| Formula | Symmetry | Theory | Small-sphere absorption in water over the 400–700 nm range [μm²/μm³] | Small-sphere absorption in water over the 700–1350 nm range [μm²/μm³] |
|---|---|---|---|---|
| Hf2InN | R-3m | r2SCAN | 13 | 4.7 |